Calculated properties

DFT-PBEsol predicts that the (110) surface of W4Mo3 (C2/m) (13.0 Å film) has a work function Φ of 4.60 eV.
SCAN+rVV10 gives the RhNb$_{2}$ (100) surface (I4/mcm) (film thickness 12.4 Å) a work function Φ of 3.96 eV.
r2SCAN+D3(BJ) predicts that the (10-10) surface of Nb2Cu3Al (P63/mmc) (12.8 Å film) has a work function Φ of 3.98 eV.
DFT-r2SCAN gives Ag$_\text{Sn}$ in a sheet of SnSe (on 1 of 18 sublattice sites) a work function Φ of 4.57 eV.
r2SCAN+rVV10 gives the Sn$_{2}$La$_{5}$Ge (010) surface (Pbam) (film thickness 19.0 Å) a work function Φ of 2.67 eV.
vdW-DF-cx predicts that the VTi$_{2}$Si$_{2}$Ge (010) surface (Cmmm) (film thickness 10.7 Å) has a work function Φ of 3.99 eV.
OFR2 gives the In$_{2}$AgAu$_{2}$ (100) surface (Pmmn) (film thickness 9.2 Å) a work function Φ of 4.47 eV.
vdW-DF-C09 predicts that the AuIrTi$_{4}$ (110) surface (P4/mmm) (film thickness 8.6 Å) has a work function Φ of 3.69 eV.